DFT results

When CsRbLiInH₆ (P3m1, trigonal) (-0.8% biaxial strain in the (0001) plane) is calculated with r2SCAN, the cell parameter a is 6.157 angstrom, the lattice parameter c is 5.135 angstrom, the ρ is 3.410 g/cm3, the average nearest-neighbor distance ⟨dNN⟩ is 2.191 angstrom, the shortest Li nearest-neighbour distance is 2.047 angstrom and the longest Li–neighbour distance in the first coordination sphere is 2.052 angstrom.